First-principles data

tetragonal FeAlSi (I4mm, No. 107), neutral Al monovacancy (V$_\text{Al}$), 27-atom cell, chemical potentials of the pure elements by r²SCAN → energy of formation 1.12 eV